DFT results

Fe5Ir (space group P4/mmm) / PBEsol / current weighted mean free path at 300 K: 5.8 nm / currents spin polarisation towards the majority: 64 %